DFT results

PBEsol on r2SCAN geometries predicts that Si-site Pt in NbSi$_2$ in P6$_2$22 (rich limits from the elemental reference phases or the onset of spontaneous vacancy formation, neglecting secondary compound phases) (remark: not checked against measurements) has a defect formation energy of dissolved Pt, Nb-rich chemical potentials, bulk Pt reference of -0.02 eV and a defect formation energy of dissolved Pt, Si-rich chemical potentials, bulk Pt reference of 0.97 eV.
r²SCAN predicts that interstitial I in TaN in P-62m (most stable site, I takes a site of N and pushes that atom out, I next to 5 Ta and 5 N, host Ta/N displaced off the lattice sites, I taken from I2 gas) (remark: not checked against measurements; the small cell strains the interstitial, raising its energy) has a solution energy E$_{sol}$ excluding zero-point energy of 12.83 eV and a solution energy E$_{sol}$ including zero-point energy of 12.87 eV.
r²SCAN predicts that Os on Nb's site in Nb in Im-3m (remark: not checked against measurements) has an E$_{sol}$(Os) vs. bulk Os of -1.27 eV.
r²SCAN predicts that the Ti interstitial in TaB$_2$ in P6/mmm (remark: not checked against measurements; the ideal crystal is unstable in this method; it pushes an atom of B off its site) has an E$_{sol}$(Ti) vs. bulk Ti of 9.26 eV.
optB86b-vdW on r2SCAN geometries gives the Ti interstitial in WC in P-6m2 (remark: not checked against measurements) an E$_{sol}$(Ti) vs. bulk Ti of 9.21 eV.
optB86b-vdW on r2SCAN geometries gives Ni-site Re in NiSi$_2$ in Fm-3m (remark: not checked against measurements) a Re impurity formation energy, referenced to bulk Re and bulk Ni of 0.74 eV.
r2SCAN on rescaled RPBE geometries predicts that I trapped at a vacancy in Ni in Fm-3m (ferromagnetic, I next to 12 Ni, including the vacancy's formation, I taken from HI with release of H2) (remark: not checked against measurements; this functional tends to overestimate metals' moments) has a solution energy E$_{sol}$ excluding zero-point energy of 3.09 eV and an energy of solution E$_{sol}$ corrected for zero-point vibrations using RPBE frequencies of 3.10 eV.
r²SCAN predicts that an extra Ni atom in hydrogenated amorphous silicon, with 10% H (charge 0, mean over cells' lowest sites) (remark: not checked against measurements; a learned potential made the glass; the glass settled further in some cells) has a solution energy with bulk nickel as the reference state of -0.61 eV and a solution energy referenced to the isolated Ni atom of -5.20 eV.
r²SCAN gives the O interstitial in V$_2$AlC in P6$_3$/mmc (ground-state configuration, O adjacent to 3 Al and 2 V, O$_2$ gas as the O reservoir) (remark: not checked against measurements) a solution energy E$_{sol}$ excluding zero-point energy of -3.34 eV and a solution energy E$_{sol}$ including zero-point energy of -3.30 eV.
optB86b-vdW on r2SCAN geometries predicts that Al-site Mg in Mo$_3$Al in Pm-3n (remark: not checked against measurements) has a Mg impurity formation energy, referenced to bulk Mg and bulk Al of 1.78 eV.
PBEsol on r2SCAN geometries gives Cu on Ru's site in RuSi in Pm-3m (rich limits set by the pure elements or spontaneous vacancies, ignoring other compounds) (remark: not checked against measurements) a defect formation energy of dissolved Cu, Ru-rich chemical potentials, bulk Cu reference of 1.97 eV and a defect formation energy of dissolved Cu, Si-rich chemical potentials, bulk Cu reference of 1.05 eV.
r²SCAN predicts that O trapped at a vacancy of Nb in Nb4N3 in I4/mmm (the lowest of the inequivalent Nb sites, O next to 5 Nb, host N displaced off the lattice sites, including the vacancy's formation, O taken from O2 gas, removed Nb referred to the pure element) (remark: not checked against measurements) has a solution energy E$_{sol}$ excluding zero-point energy of -2.43 eV and a solution energy E$_{sol}$ including zero-point energy of -2.41 eV.